| crystal | space group | case | functional | remark | result |
|---|---|---|---|---|---|
| clean Pd(111) | - | Zn atom (in C2H5Zn; bonded to C, and to 3 Pd of the surface) of the adsorbed product of the step ZnEt2 → ZnEt* + Et*, adsorption density 0.95 nm⁻² | RPBE ΔSCF on r²SCAN+rVV10 geometries | its lab check passed, but had no case like this; its calibration, in a metal, may not carry over; the product may have lower forms | Zn 2p3/2 BE (vs. E_F, one-point calibration to experiment) 1020.76 eV |
| H_i near the SiO2/Si(001) interface in model 2 | - | 0.1 Å on the Si side of interface 1, coordinated by 2 Si at charge +1 and by 1 Si at charge -1 | hybrid DFT (HSE06) | one site in one model; its rebonding leaves an atom further out short of a bond | total spin magnetization in charge state -1 0.00 μ_B; nearest-neighbor distance of the H atom, to Si, charge state -1 1.536 Å; q_IAO(H), charge state -1 -0.19 e |
| OH-terminated amorphous SiO2 (4.1 OH nm⁻²) | - | band of the umbrella of CH3 bonded to N (one mode per cell) at the reacting site after the step O-H* + (O)2Hf(NEtMe)2* → (O)3Hf(NEtMe)* + HNEtMe (earlier: Hf(NEtMe)4 binds at O-H and loses NEtMe as HNEtMe, then the grafted group loses NEtMe as HNEtMe to another O-H), 1.5 nm² surface cell | r²SCAN+rVV10 | not checked against measurements; one small patch, and a learned potential made the glass; the product may have lower forms | IR intensity per cell from the dynamic dipole normal to the surface 2.4 km/mol |
| molybdenum (110) (clean starting surface, added nitrogen coverage 7.2 nm⁻²) | - | recoil ejection of N from the surface, outermost N atom with 3 N-Mo bonds to the surface, recoil along the outward surface normal, 0.84 nm² cell, 0 K | r²SCAN+rVV10 on r²SCAN geometries | the same calculation in r2SCAN missed its lab check on differences between elements' cohesive energies | energy cost of removing a neutral nitrogen atom with all atomic positions fixed 6.49 eV |
| aluminium nitride | - | Zn_Al–Zr_Al center, ground-state configuration in each charge state | DD-r²SCAN | its two charges lie on unlike sites or axes; not checked against measurements | charge-state transition level (0/-1) referenced to the VBM 5.56 eV; pressure coefficient of the (0/-1) transition level relative to the valence band maximum 9 meV/GPa; d(E_C − E_T)/dp, 0/-1 level 35 meV/GPa |
| sapphire (aluminum(III) oxide) | - | C_O–Cu_i center, charge 0, spin 1/2, about C1 symmetry, nucleus: O with 4 Al at 1.92 to 2.07 Å and 1 Cu at 2.05 Å, 2.05 Å from the atom with the most spin | r²SCAN on HSE06 geometries | in a test radical the isotropic part was over 25% off the all-electron value | isotropic ¹⁷O HFCC -39.7 MHz; ¹⁷O anisotropic hfi parameter (A∥ − a)/2 -7.83 MHz |
| TiSi | Pnma | Ni on Ti's site | RPBE on r²SCAN geometries | not checked against measurements | defect formation energy of dissolved Ni, chemical potentials fixed by bulk Ni and bulk Ti 2.13 eV |
| H2O2 adsorbed on chlorinated monoclinic HfO2(-111), with 2.3 terminal Cl and 6.9 bridging Cl per nm² | - | coverage 0.76 per nm², intact | HSE06-D3//r²SCAN+rVV10 | not checked against measurements | binding energy to the surface (negative if bound) -0.37 eV |
| Co substituted for Mo at the (211) twin boundary of C11b-type MoSi2 | - | solute at the Mo site with the most free volume, 1 atom per 0.85 nm² | DFT (r2SCAN) | not checked against measurements | E_seg relative to a substitutional site in bulk MoSi2 (negative if bound) -0.16 eV |
| TaN | P-6m2 | cleavage through a sheet of Re on Ta sites in the (10-10) plane, WC-type structure, 2.95 Re per nm² or 1 per 4 primitive cells of the plane, neutral cell, cut between atomic planes 1.70 Å apart, with N outermost on one side and Ta on the other | DFT (r2SCAN) | r2SCAN probably overstates the clean faces' magnetism | max. atomic magnetic moment (rigid opening displacement δ = 0.45 Å) 0.66 μ_B; max. atomic magnetic moment (rigid opening displacement δ = 0.56 Å) 0.66 μ_B; max. atomic magnetic moment (rigid opening displacement δ = 0.65 Å) 0.64 μ_B; max. atomic magnetic moment (rigid opening displacement δ = 1.4 Å) 0.53 μ_B; max. atomic magnetic moment (rigid opening displacement δ = 2.2 Å) 0.52 μ_B; maximum local magnetic moment at large rigid separation 0.47 μ_B |
| Si0.5Ge0.5(100)-(2×1), with one H on each dimer atom | - | recoil ejection of GeH from the surface, kick along the outward normal to the group GeH as a whole, which has 3 Ge-Si bonds to the surface and whose Ge lies 1.49 Å below the highest atom, 1.22 nm² cell at 0 K, one trajectory after a recoil of 9.832 eV | r²SCAN molecular dynamics | - | max. displacement in the slab as the GeH group gets clear 1.15 Å |
| amorphous In-Ga-Zn oxide (In:Ga:Zn = 3:1:1) | - | Ga atom (bonded to 4 O; 3.51 Å from the defect) at interstitial H (charge -1; as H on metal; nearest metals In at 1.8 Å, In at 1.9 Å, In at 3.1 Å, In at 3.3 Å and Ga at 3.4 Å) | DFT (r2SCAN) | not checked against measurements; a learned potential made the glass; usually not the lowest form at this charge; without the cell's charged background, about 0.2 eV higher per unit of positive charge; with the core hole its sign may differ | Ga 1s XPS binding energy shift (initial-state approximation) referenced to the mean of all Ga sites in the defect-free film 0.14 eV; initial-state contribution to the Ga 1s binding energy shift, referenced to the same atom with no defect present -0.03 eV |